Calculated properties

According to r²SCAN+rVV10, Rb2MnS2 [Ibam] has a calculated band gap of 2.6 eV.

Measurements on CuO (monoclinic, C2/c) find a formation enthalpy of -155 kJ/mol (298 K). According to DFT (PBEsol), CuO [P4₂/mmc, No. 131] has an energy of formation of -0.6 eV per atom.

According to r2SCAN meta-GGA, LaAuSn [P-6m2] (no spin) has a bulk modulus of 58 GPa.

At the r²SCAN+rVV10 level, Rb2BaCaBr6 [Fm-3m] shows a volume of 41 Å³ per atom.

According to r²SCAN+U, La₂NiCoO₆ [P2₁/c, No. 14] has a density of 7.11 g/cm³ and an energy above competing phases of -13 meV/atom.

At the r2SCAN meta-GGA level, Mg₈Ti₃SiO₁₆ [P-4m2, No. 115] shows an electronic permittivity by r2SCAN of 3.41.

At the HSE06 hybrid DFT level, Tl4Pb3Te2Se3 [R-3m] shows a calculated band gap of 0.3 eV.

At the r²SCAN+U level, scheelite-type YCrO₄ (remark: the magnetic order is undecided) shows a largest atomic moment of 0.80 μB, a magnetisation of 0.00 T and a lead of parallel spins over the best other order of 0.0 meV per magnetic atom.